Formula & Symmetry & Functional & Result \\
\hline
NaBiSn2Br8 & P2/m & r2SCAN+rVV10 & volume 33.6 Å^3/atom \\
MnP$_{3}$O$_{9}$ & #2 & r2SCAN+U & distance to the convex hull 53 meV atom⁻¹; ρ 2.97 g/cc \\